1. zinc-blende CdTe, indium-hydrogen pair (In<sub>Cd</sub>–H<sub>i</sub>), charge 0, atom: Te with 3 Cd at 2.81 Å and 1 In at 3.57 Å, 2.5 Å from the defect: PBEsol ΔSCF on r2SCAN geometries (remark: such values missed their lab check, which had only other elements) Te 3d core-level shift (CLS) referenced to the ideal bulk crystal -0.26 eV
2. zinc-blende AlAs, tellurium-vacancy pair (Te<sub>As</sub>–Va<sub>As</sub>), charge 0, atom: Te with 4 Al at 2.67 to 3.10 Å, part of the defect: HSE06 ΔSCF on r2SCAN geometries (remark: such values missed their lab check, which had only other elements; one k-point can split like atoms by about 0.3 eV) Te 3d XPS chemical shift vs. Te on the As site (q = +1) -0.56 eV
3. CuAu-I ordered InGaAs<sub>2</sub> (No. 115), tellurium-vacancy pair (Te<sub>As</sub>–Va<sub>As</sub>), In and Ga in alternate (001) planes (the real alloy is mostly random), charge 0, atom: Te with 2 Ga at 2.70 Å and 2 In at 2.81 to 3.43 Å, part of the defect: HSE06 ΔSCF on r2SCAN geometries (remark: such values missed their lab check, which had only other elements; one k-point can split like atoms by about 0.3 eV) Te 3d XPS chemical shift vs. Te on the As site (q = +1) -0.58 eV